Ti at the Σ5 [001] symmetric tilt grain boundary with (310) boundary plane in fcc Rh, substitutional at Rh site, 4.38 solute atoms/nm² | r²SCAN + Landauer transport (remark: this method missed its lab check on pure metals' clean boundaries; may not be converged) | specific resistance added to the clean boundary's 0.14 fΩ m² | specific resistance 0.664 fΩ m² | mean electron reflection probability 61.1 % | Landauer conductance per area 0.9196 ×10¹⁵ S/m²
gaseous TiCl3I | PBE0-D3(BJ) | dipole moment 0.46 D | HOMO energy -8.39 eV | calculated HOMO-LUMO gap 4.71 eV | zero-point energy 13.6 kJ/mol | standard entropy at 298 K 380 J/(mol K) | harmonic wavenumber of the strongest infrared band 506 cm-1